First-principles data

According to PET-OMAD-S (machine-learned potential), Cd3Sn3BiAs2Sb3 (space group Cm) has a polycrystalline shear wave velocity of 1.480 km/s and a θ_D from elastic constants of 155.5 K.

According to HSE06, CsNa2CeCl6 (space group R3) has a calculated bandgap energy of 4.86 eV.

According to HSE06, LaRu3B2 (space group #191) has a heat of formation of -0.52 eV/atom.

At the BLYP level, Na2Pd3O4 (space group #71) shows a cell volume per atom of 13.2 Å³/atom.

According to PBEsol+SOC, TaW2 (space group Cmcm) has an average DOS within approximately ±0.2 eV of the Fermi level of 0.416 states/eV per atom.

At the r2SCAN level, Ta2GaC (space group R-3m) shows an average DOS within approximately ±0.2 eV of the Fermi level of 0.459 states/eV per atom, a Fermi velocity averaged over the Fermi surface of 5.238 10⁵ m/s, a ħω_p (directional average) of 5.341 eV, a Drude plasma frequency for light polarized in the basal plane of 5.441 eV, a Drude plasma energy ħω_p along the c axis of 5.137 eV and a direction-averaged resistivity scaling figure of merit (ρ_0λ) of 11.02 10⁻¹⁶ Ω m².

According to optB88-vdW, Zr3Ir6Fe2Co (space group C2/m) (remark: doubtful: it includes the strain energy of another functional's geometry) has a heat of formation of -0.55 eV/atom.

At the HSE06 level, In2Al2NAs3 (space group #156) shows a min. optical phonon freq. at Γ (imag. as negative) of 45.04 cm-1.

At the WC level, NaScO2 (space group P63/mmc) shows a calculated min. direct gap of 4.496 eV.

According to PBEsol, Ba2RhPd (space group #160) (+0.75% uniaxial strain along [1-100]) has a min. optical phonon freq. at Γ (imag. as negative) of 50.04 cm-1.

At the r2SCAN level, stannite Cu2HgGeTe4 shows a cell volume per atom of 28.7 Å³/atom.

At the LDA level, δ-Al3Ni2 (space group P-3m1) shows an average DOS within approximately ±0.2 eV of the Fermi level of 0.259 states/eV per atom.

According to PET-OMat-S (machine-learned potential), Mg2CdZnO4 (space group R-3m) has a single-crystal elastic constant C44 of 61.85 GPa, a ν_H of 0.291, a longitudinal wave velocity of the polycrystalline aggregate of 6.561 km/s, a polycrystalline shear wave velocity of 3.562 km/s and a θ_D from elastic constants of 536.0 K.

According to PBEsol, NbVSi (space group #129) has a min. optical phonon freq. at Γ (imag. as negative) of 146.1 cm-1, a phonon-induced electrical resistivity parallel to the basal plane at 300 K of 22.35 micro-ohm cm, a ρ_c (phonon-limited, 300 K) of 22.47 micro-ohm cm, a dimensionless electron–phonon coupling λ_el-ph of 0.362 and an electronic MFP λ_e (T = 300 K) of 6.231 nm.

According to PBEsol, RhCo3Pt2 (space group P2/m) has a min. optical phonon freq. at Γ (imag. as negative) of 69.26 cm-1.

At the HSE06 level, Be2Sn2P3As (space group #5) (+2.4% biaxial strain in the (001) plane, other dimensions held) shows a calculated bandgap energy of 1.48 eV.